Simulation summary

- reaction Ru(C6H6)(chd)(g) + 31 O3(g) → Ru(s) + 12 CO2(g) + 31 O2(g) + 7 H2O(g), chd: 1,3-cyclohexadiene: ωB97M-V with measured sublimation enthalpies (remark: this method missed its lab check) reaction enthalpy ΔH at T = 298 K -126.83 eV
- deposition of Mo(s) from MoOCl₄(g) and 1/2 CH₃CH(CH₃)OH(g), releasing 3/2 CO(g) and 4 HCl(g): CCSD(T) with measured sublimation enthalpies reaction enthalpy ΔH at T = 298 K 1.31 eV